DFT results

GdMo2Co10 (Immm) | PBE+U | lattice constant a 4.678 Å | lattice parameter b 8.437 Å | unit-cell parameter c 8.448 Å